Computed values

With r2SCAN, we obtain for monoclinic ClFN4Sr4 in C2 an average distance from the Sr site to its first coordination shell of 2.720 angstrom.